Relaxed structures from a DFT study of an O vacancy near the interface of amorphous ZrO2 on amorphous Al2O3

They can include metastable forms and reference structures, such as a clean host or a free molecule. Learned potentials proposed many of the starting structures, and made any amorphous part.

A reaction's end (Al52H2O157Zr40, charge +2), relaxed in HSE06:
251
Lattice="11 0 0 0 11 0 0 0 23.5601" pbc="T T T"
O 0.75 4.476 0.124
Zr 0.062 6.519 0.116
Al 3.318 7.102 0.054
Zr 1.167 9.439 0.349
Zr 4.653 2.216 0.387
O 2.363 0.128 0.541
O 9.657 3.064 0.508
O 3.749 5.383 0.543
O 7.178 7.285 0.456
Zr 8.165 1.799 0.782
Zr 4.561 9.954 1.003
O 10.133 8.193 1.103
Zr 8.133 8.88 1.134
O 1.657 7.541 1.213
O 4.443 7.715 1.389
O 7.496 4.989 1.496
O 8.624 10.951 1.461
O 0.905 1.886 1.638
Zr 5.406 5.714 1.834
O 6.357 9.778 1.777
O 5.066 3.64 1.949
O 4.423 1.051 1.97
O 10.348 5.773 2.082
Zr 0.078 3.74 2.151
O 0.83 9.792 2.338
O 7.075 1.688 2.597
O 3.408 9.837 2.65
Zr 2.131 0.526 2.694
Zr 10.928 7.867 3.016
O 1.624 4.157 3.215
Zr 3.237 7.88 3.236
O 8.547 9.015 3.209
Zr 8.386 5.324 3.257
O 6.807 6.69 3.33
O 4.129 6.063 3.396
Zr 7.502 10.838 3.37
Zr 5.229 2.388 3.549
O 9.539 3.529 3.524
O 1.593 6.904 3.713
O 3.334 1.544 4.064
O 7.058 4.015 4.21
O 9.498 6.889 4.282
O 1.044 0.706 4.455
O 9.031 0.555 4.586
O 4.446 3.893 4.619
Zr 2.663 5.045 4.632
O 6.324 9.696 4.587
Zr 7.535 7.96 4.848
O 0.201 8.83 4.837
O 6.511 1.564 5.126
Zr 8.423 2.554 5.085
O 3.697 8.38 5.109
Zr 10.652 10.614 5.476
Zr 2.477 1.406 5.879
O 1.98 3.402 5.866
Zr 5.833 4.761 5.889
O 7.443 6.122 5.853
O 9.011 8.918 6.033
O 1.368 5.969 6.075
O 4.272 0.443 6.239
Zr 10.542 7.238 6.216
Zr 4.869 9.479 6.246
O 10.108 2.412 6.33
O 9.954 5.267 6.336
O 3.984 5.825 6.407
O 7.545 3.524 6.688
O 6.598 8.475 6.715
O 1.404 10.906 6.792
O 4.835 3.216 7.033
Zr 0.521 4.157 7.072
Zr 5.926 1.499 7.282
O 0.965 8.131 7.44
O 7.966 0.894 7.518
O 10.053 10.584 7.529
Zr 2.727 6.896 7.575
Zr 7.931 9.796 7.615
Zr 8.282 5.296 7.661
O 6.261 5.32 7.963
O 9.352 7.137 8.022
O 3.716 8.799 7.958
O 5.891 10.514 7.977
Zr 9.836 1.674 8.249
O 0.984 2.398 8.159
O 9.789 3.969 8.505
O 1.434 5.454 8.477
Zr 0.816 9.88 8.487
O 3.706 1.052 8.796
Zr 4.873 4.158 8.829
O 6.042 2.395 9.142
O 3.939 6.066 9.287
O 8.357 9.358 9.531
Zr 4.287 10.18 9.512
O 0.004 0.566 9.642
O 3.103 3.647 9.724
Zr 2.116 1.793 9.784
O 8.197 5.622 9.87
O 2.183 10.417 9.897
Zr 9.451 7.544 10.051
O 5.757 8.624 10.132
O 0.025 8.737 10.069
O 9.188 2.17 10.156
O 2.235 7.458 10.248
Zr 2.068 5.38 10.395
Zr 9.693 4.104 10.546
O 5.759 0.119 10.703
O 0.812 3.72 10.659
O 5.633 4.2 10.776
Zr 4.378 7.316 10.911
O 10.663 6.064 11.05
Zr 5.545 2.09 11.127
Al 6.955 5.239 11.16
Zr 7.155 9.735 11.181
O 3.663 9.135 11.425
Zr 10.187 0.853 11.54
O 3.647 1.693 11.464
Zr 1.575 8.991 11.575
O 1.209 1.489 11.822
O 8.418 7.935 11.763
O 8.194 0.392 11.945
O 8.125 4.258 11.966
O 6.184 6.57 11.999
O 3.317 6.005 12.088
O 10.928 10.114 12.303
Al 0.994 3.236 12.393
O 10.216 3.078 12.466
Al 10.968 6.235 12.842
Al 2.734 1.205 12.935
O 6.393 2.127 12.957
O 1.194 7.497 12.992
O 1.079 4.879 13.121
Al 7.26 7.476 13.068
O 6.705 9.193 13.135
O 2.087 10.465 13.391
Al 8.024 1.318 13.532
Al 9.054 4.132 13.46
O 2.24 2.828 13.621
O 9.468 5.838 13.642
Al 2.796 6.544 13.742
O 4.216 0.608 13.844
O 9.831 0.813 13.785
Al 0.308 10.671 14.075
O 3.54 8.167 14.156
Al 5.559 1.538 14.433
H 6.827 4.664 14.445
Al 3.543 9.983 14.441
O 8.575 2.793 14.465
O 4.49 5.869 14.587
O 6.981 0.479 14.732
O 6.822 7.312 14.837
Al 6.779 9.734 14.845
Al 1.599 4.066 14.863
O 0.807 1.153 15.136
Al 10.21 2.091 15.105
Al 4.875 7.538 15.207
O 10.804 3.851 15.345
Al 5.455 4.64 15.325
H 7.746 5.027 15.32
O 2.047 5.802 15.258
O 10.75 9.632 15.382
O 5.197 2.879 15.528
O 5.151 9.457 15.479
O 8.164 9.208 15.809
O 2.995 10.727 15.957
O 8.311 5.331 16.096
Al 8.165 7.385 16.144
O 2.349 3.145 16.206
Al 2.162 1.284 16.253
O 9.941 7.094 16.346
O 9.547 1.203 16.476
Al 10.211 5.191 16.543
Al 9.284 10.405 16.558
Al 0.043 8.453 16.672
O 4.35 7.329 16.874
Al 2.228 6.223 16.998
O 5.838 4.872 17.11
O 5.229 0.774 17.242
Al 4.33 10.301 17.169
Al 5.455 2.44 17.301
O 1.609 7.898 17.328
O 0.667 5.477 17.492
O 7.2 2.83 17.56
Al 7.606 4.617 17.614
O 7.335 7.224 17.72
Al 8.452 1.627 17.764
O 10.333 9.684 17.805
O 8.002 10.938 17.844
O 2.461 1.5 17.952
Al 2.513 3.341 17.986
O 9.516 4.343 18.038
Al 5.598 7.652 18.049
O 3.148 5.162 18.087
O 5.544 9.385 18.235
O 2.98 10.045 18.399
O 4.363 3.149 18.584
Al 4.851 4.981 18.646
Al 2.13 8.631 18.869
Al 6.938 10.165 18.974
O 1.122 3.522 19.113
Al 0.127 5.044 19.198
O 9.109 2.034 19.315
O 7.625 5.111 19.313
O 5.306 6.574 19.384
Al 10.683 10.355 19.417
Al 2.662 0.471 19.462
Al 8.016 6.94 19.499
O 9.754 6.797 19.639
O 0.838 0.607 19.748
Al 8.816 3.803 19.789
O 7.677 8.788 19.791
O 0.67 8.959 19.817
O 1.136 6.219 20.133
O 3.047 7.902 20.159
O 6.695 0.401 20.282
Al 0.972 2.291 20.374
O 5.336 4.404 20.432
O 2.725 1.98 20.463
Al 3.961 3.185 20.572
Al 0.015 7.522 20.584
O 9.435 10.755 20.565
Al 8.259 1.252 20.722
O 10.264 4.204 20.717
O 3.746 10.608 20.761
Al 2.697 6.288 20.983
O 7.832 3.015 21.06
Al 5.706 6.047 21.174
O 7.285 6.899 21.241
O 2.981 4.508 21.321
Al 5.271 0.256 21.436
Al 3.967 8.851 21.377
Al 7.253 8.638 21.511
O 5.05 2.202 21.591
O 5.662 9.333 21.715
Al 6.367 3.438 21.833
O 4.321 6.929 21.927
O 0.443 2.382 22.084
O 0.054 8.033 22.286
Al 9.541 10.603 22.315
O 8.488 0.991 22.488
Al 10.358 3.823 22.543
O 6.339 5.042 22.6
O 1.961 6.325 22.636
O 8.418 9.291 22.661
O 9.435 5.469 22.908
O 3.139 8.897 23.043
Al 2.503 4.519 23.09
O 0.084 10.917 23.056
O 5.135 0.333 23.21
O 2.779 2.75 23.415
Al 7.753 5.741 23.409
Al 1.288 1.502 23.457
O 6.591 2.665 23.482

A reaction's end (Al52H2O157Zr40, charge +2), relaxed in HSE06:
251
Lattice="11 0 0 0 11 0 0 0 23.5601" pbc="T T T"
O 0.759 4.47 0.119
Zr 0.065 6.517 0.097
Al 3.315 7.098 0.059
Zr 4.668 2.212 0.396
O 7.204 7.299 0.412
Zr 1.179 9.436 0.358
O 2.374 0.125 0.542
O 9.672 3.052 0.501
O 3.752 5.378 0.542
Zr 8.183 1.789 0.781
Zr 4.577 9.947 1.003
O 10.16 8.198 1.089
Zr 8.153 8.88 1.129
O 1.677 7.532 1.197
O 4.455 7.707 1.389
O 7.495 5 1.484
O 8.645 10.947 1.457
O 0.921 1.886 1.638
Zr 5.403 5.705 1.843
O 6.376 9.773 1.77
O 4.437 1.046 1.972
O 5.075 3.635 1.957
O 10.35 5.775 2.074
Zr 0.088 3.741 2.151
O 0.847 9.785 2.341
O 7.087 1.681 2.594
O 3.42 9.834 2.642
Zr 2.147 0.527 2.697
Zr 10.925 7.857 3.018
O 1.628 4.159 3.22
Zr 8.389 5.318 3.249
Zr 3.24 7.879 3.234
O 8.568 9.005 3.204
O 6.815 6.689 3.328
O 4.128 6.058 3.398
Zr 7.521 10.834 3.371
O 9.544 3.526 3.517
Zr 5.245 2.385 3.565
O 1.594 6.904 3.709
O 3.349 1.544 4.067
O 7.068 4.019 4.22
O 9.499 6.876 4.286
O 1.057 0.71 4.452
O 9.042 0.556 4.589
O 4.455 3.888 4.638
Zr 2.67 5.043 4.644
O 6.343 9.695 4.583
O 0.203 8.824 4.834
Zr 7.542 7.952 4.854
O 6.523 1.567 5.132
Zr 8.428 2.558 5.094
O 3.709 8.397 5.094
Zr 10.667 10.614 5.469
Zr 2.492 1.406 5.886
O 1.989 3.401 5.872
Zr 5.829 4.764 5.921
O 7.434 6.124 5.876
O 9.02 8.909 6.036
O 1.374 5.969 6.079
O 4.288 0.447 6.24
Zr 10.549 7.234 6.221
Zr 4.875 9.483 6.249
O 10.111 2.422 6.34
O 9.958 5.264 6.346
O 3.992 5.845 6.399
O 7.55 3.521 6.704
O 6.605 8.484 6.715
O 1.42 10.899 6.781
O 4.841 3.22 7.072
Zr 0.526 4.156 7.082
Zr 5.932 1.503 7.316
O 0.969 8.134 7.443
O 7.973 0.902 7.534
O 10.062 10.598 7.515
Zr 2.736 6.897 7.591
Zr 7.941 9.804 7.611
Zr 8.288 5.286 7.679
O 6.268 5.304 7.998
O 9.351 7.129 8.026
O 3.731 8.797 7.957
O 5.899 10.515 7.987
O 0.992 2.39 8.161
Zr 9.835 1.69 8.264
O 9.803 3.972 8.525
O 1.452 5.451 8.479
Zr 0.813 9.895 8.479
O 3.699 1.051 8.776
Zr 4.905 4.122 8.89
O 6.045 2.363 9.19
O 3.962 6.051 9.3
O 8.376 9.371 9.521
Zr 4.295 10.19 9.515
O 10.987 0.569 9.648
Zr 2.127 1.799 9.785
O 3.111 3.65 9.754
O 8.211 5.6 9.899
O 2.182 10.427 9.891
Zr 9.468 7.548 10.041
O 5.78 8.626 10.131
O 0.04 8.741 10.056
O 9.187 2.192 10.179
O 2.256 7.466 10.223
Zr 2.078 5.391 10.401
Zr 9.698 4.113 10.587
O 5.752 0.109 10.718
O 0.811 3.731 10.65
O 5.677 4.159 10.839
Zr 4.402 7.321 10.9
O 10.689 6.084 11.034
Zr 5.586 2.062 11.238
Al 6.989 5.222 11.201
Zr 7.173 9.748 11.172
O 3.675 9.142 11.409
O 3.674 1.677 11.473
Zr 1.585 9.016 11.548
Zr 10.177 0.879 11.558
O 8.442 7.947 11.742
O 1.223 1.503 11.817
O 8.16 0.446 11.937
O 6.208 6.565 12.004
O 8.164 4.297 12.07
O 3.337 6.018 12.079
O 10.919 10.123 12.281
Al 1.019 3.253 12.378
O 10.25 3.094 12.493
Al 10.989 6.275 12.819
Al 2.747 1.22 12.941
O 1.219 7.524 12.979
Al 7.301 7.48 13.05
O 6.325 2.086 13.101
O 1.104 4.913 13.09
O 6.738 9.191 13.117
O 2.085 10.459 13.344
Al 7.979 1.337 13.555
O 2.259 2.856 13.605
Al 9.172 4.171 13.571
O 9.504 5.911 13.638
Al 2.777 6.559 13.712
O 9.823 0.809 13.771
O 4.179 0.615 13.909
Al 0.307 10.668 14.047
H 6.648 4.535 14.136
O 3.543 8.162 14.136
Al 3.514 9.967 14.405
O 8.572 2.795 14.473
O 4.524 5.894 14.549
Al 5.526 1.411 14.704
H 7.07 4.854 14.695
O 7.048 0.42 14.771
Al 1.596 4.064 14.846
O 6.821 7.303 14.803
Al 6.83 9.68 14.839
O 0.825 1.157 15.092
Al 10.21 2.074 15.08
O 2.087 5.784 15.245
Al 4.902 7.57 15.174
O 10.777 3.866 15.258
O 5.164 9.459 15.433
O 10.767 9.641 15.365
O 5.222 2.993 15.512
Al 5.282 4.712 15.483
O 8.197 9.141 15.805
O 2.917 10.626 15.941
O 8.344 5.347 16.092
Al 8.198 7.262 16.12
Al 2.169 1.241 16.227
O 2.335 3.121 16.19
O 9.998 7.105 16.332
O 9.584 1.187 16.467
Al 10.153 5.21 16.527
Al 9.281 10.382 16.528
O 5.171 0.848 16.719
Al 0.065 8.465 16.655
O 4.426 7.353 16.85
Al 2.188 6.191 16.992
O 5.855 4.901 17.139
Al 4.343 10.29 17.065
Al 5.471 2.463 17.257
O 1.63 7.881 17.319
O 7.207 2.806 17.534
Al 7.66 4.609 17.54
O 0.656 5.43 17.457
Al 8.488 1.628 17.744
O 7.358 7.262 17.72
O 10.344 9.693 17.789
O 7.994 10.948 17.815
O 2.531 1.464 17.922
Al 2.543 3.31 17.965
O 9.562 4.271 18.049
O 3.185 5.141 18.035
Al 5.644 7.707 18.04
O 5.59 9.475 18.176
O 3.048 10.034 18.384
O 4.404 3.118 18.557
Al 4.88 5.002 18.664
Al 2.167 8.628 18.848
Al 7.006 10.145 18.987
O 1.164 3.498 19.096
Al 0.136 5.001 19.168
O 9.117 2.013 19.309
O 7.639 5.095 19.257
O 5.326 6.613 19.377
Al 10.703 10.347 19.399
Al 2.685 0.45 19.455
Al 8.026 6.915 19.471
O 9.764 6.775 19.617
O 0.864 0.599 19.726
Al 8.826 3.793 19.763
O 7.689 8.766 19.807
O 0.694 8.948 19.788
O 1.153 6.194 20.096
O 3.055 7.896 20.157
O 6.703 0.401 20.263
O 2.75 1.967 20.443
Al 0.993 2.28 20.369
O 5.327 4.419 20.41
Al 0.032 7.503 20.548
O 9.449 10.745 20.547
Al 3.972 3.181 20.579
Al 8.269 1.252 20.714
O 10.283 4.171 20.703
O 3.763 10.596 20.759
O 7.837 3.015 21.041
Al 2.697 6.28 20.978
Al 5.711 6.051 21.169
O 7.308 6.867 21.233
O 2.985 4.498 21.319
Al 5.29 0.241 21.435
Al 3.981 8.836 21.381
Al 7.27 8.603 21.531
O 5.07 2.203 21.583
O 5.681 9.319 21.711
Al 6.385 3.429 21.838
O 4.327 6.924 21.925
O 0.468 2.369 22.079
O 0.053 8.009 22.253
Al 9.559 10.597 22.299
O 8.505 0.988 22.476
Al 10.372 3.811 22.534
O 6.336 5.033 22.591
O 1.966 6.317 22.625
O 8.436 9.293 22.655
O 9.442 5.452 22.896
O 3.153 8.894 23.043
O 0.099 10.906 23.046
Al 2.51 4.513 23.09
O 5.148 0.329 23.207
O 2.798 2.744 23.411
Al 7.758 5.739 23.389
Al 1.304 1.497 23.459
O 6.608 2.658 23.483
